compound; symmetry; case; functional; remark; surface energy [J/m2]
tetragonal Sc₃Zn₂Ga; P4/mmm; (110) facet, thickness t = 9.3 Å; SevenNet-l3i5 (machine-learned potential); -; 0.86
cubic DyHg; Pm3̄m; (110) facet, thickness t = 5.2 Å; MS0; doubtful: it includes the strain energy of another functional's geometry; 0.33